Calculations on a neutral Ca atom on In's site in InN(0001)-(2×2)-In_ad, clean surface (1.30 nm² cell) with r2SCAN+rVV10 (remark: includes a rearrangement of the surface; the polar slab has an unscreened field; the reference's carrier lies at the surface, so it depends on that one's depth) yield a mean length of the Ca atom's bonds to the host (in an adatom's place) of 2.84 Å, a mean length of the Ca atom's bonds to the host (in the top atomic layer (a site that bears an adatom)) of 2.65 Å, an average Ca bond length to host neighbours at a threefold surface-layer site of 2.31 angstrom and a mean distance from Ca in the third atomic layer to its bonded host neighbours of 2.31 angstrom.